First-principles data

tantalum metal [Im-3m, #229], free-standing 1.24 nm diameter [111] nanowire, 19 atoms per repeat / RPBE on rescaled r2SCAN geometries (remark: not checked against measurements) / formation energy per atom relative to the parent bulk crystal at 0 K 0.876 eV per atom / (E − E_bulk)/A at 0 K (A the nominal surface area) 2.35 J/m2
nickel monoaluminide [Pm-3m, #221], Mg diffusing by the vacancy mechanism, on Ni's site, paired with a vacancy of Ni / optB86b-vdW on r2SCAN geometries (remark: not checked against measurements; an upper bound; activation energies built on it missed their lab check) / activation energy for migration in three dimensions 2.54 eV / highest saddle-point energy for solute jumps, relative to the most stable solute–vacancy pair 1.22 eV